formula & symmetry & functional & result \\
\hline
NbPdGa & No. 107 & r2SCAN & DOS within ~0.2 eV of E_F 0.376 states/eV per atom; Fermi velocity averaged over the Fermi surface 5.203 10⁵ m/s; unscreened plasma energy averaged over polarisation directions 4.577 eV; intraband plasma energy for polarisation parallel to the basal plane 4.838 eV; intraband plasma energy for polarisation parallel to the c axis 4.003 eV; (ρλ)_avg over directions 14.20 10⁻¹⁶ Ω m² \\
W2GaC & No. 160 & r2SCAN & lowest zone-center optical phonon frequency (negative if imaginary) 88.21 cm⁻¹ \\
Zr2TiNbN4 & No. 156 & PET-OMat-S (machine-learned potential) & atomic volume 11.2 Å³/atom \\
Sc2ZnGa & Fm-3m & HSE06 & calculated bandgap 0.00 eV \\